Simulation summary

compound & system & theory & remark & quadrupole coupling C_Q of ⁶⁷Zn [MHz] \\
\hline
reduced-density amorphous InGaZnO$_{4}$ (ρ = 5.24 g cm⁻³) & Zn atom (bonded to 4 O at 1.87 to 2.13 Å), defect-free, quenched sample 7 & LAK on r2SCAN geometries & such values missed their lab check; a learned potential made the glass; the sign means little, as η is near 1 & 28.9 \\